Calculated properties

orthorhombic Hf2Zn3Ga (#25) / DFT (r2SCAN) / a: 3.152 Å / b lattice parameter: 4.264 Å / unit-cell edge length c: 7.375 Å
orthorhombic Zr2TiGeO8 (#65) / hybrid DFT (HSE06) / a: 6.551 Å / b lattice parameter: 6.667 Å / unit-cell edge length c: 6.192 Å
monoclinic Hf3V2S10 (#12) / r²SCAN+D3(BJ) / a: 21.74 Å / b lattice parameter: 3.497 Å / unit-cell edge length c: 8.308 Å / crystal density: 5.168 g/cm^3 / average nearest-neighbour interatomic distance: 2.434 Å / interaxial angle β in the conventional cell: 102.9 deg
tetragonal LuPd2Si2 (#139), substitutional Pt on the Pd site, 1 in 10 / DFT (r2SCAN) / a: 4.084 Å / unit-cell edge length c: 9.911 Å / doped-site bond distance d_avg, averaged over the 4 nearest neighbours: 2.435 Å / relative change in volume per atom: 0.067 %
Mo3Si4 (I4/mmm) / DFT (r2SCAN) / a: 3.184 Å / unit-cell edge length c: 18.90 Å
tetragonal Zr2VPt (#123) / DFT (r2SCAN) / a: 3.326 Å / unit-cell edge length c: 6.575 Å
α-La2W2O9, substitutional Cd on the W site (6-fold site), 1 in 4 / hybrid DFT (HSE06) / a: 7.026 Å / b lattice parameter: 7.604 Å / unit-cell edge length c: 7.341 Å / doped-site bond distance d_avg, averaged over the 6 nearest neighbours: 2.243 Å / relative change in volume per atom: 3.978 %
rhombohedral Cd2HgO3 (#166) / DFT (r2SCAN) / a: 3.420 Å / unit-cell edge length c: 26.83 Å / crystal density: 8.680 g/cm^3 / average nearest-neighbour interatomic distance: 2.149 Å / min. internuclear distance: 1.976 Å
trigonal ordered Cd0.25Zn0.75S0.75Se0.25 (#156) / DFT (r2SCAN) / a: 3.925 Å / unit-cell edge length c: 26.03 Å
monoclinic Pt5PdTe12 (#12) / r²SCAN+D3(BJ) / a: 6.918 Å / b lattice parameter: 11.98 Å / unit-cell edge length c: 11.55 Å
rhombohedral ordered LiTa0.5Nb0.5O3 (#146) / DFT-PBEsol / a: 5.136 Å / unit-cell edge length c: 13.79 Å
chalcopyrite zinc germanium phosphide (#122), substitutional Br on the P site, 1 in 16 / DFT (r2SCAN) / a: 5.455 Å / unit-cell edge length c: 10.93 Å / doped-site bond distance d_avg, averaged over the 4 nearest neighbours: 2.661 Å / relative change in volume per atom: 2.075 %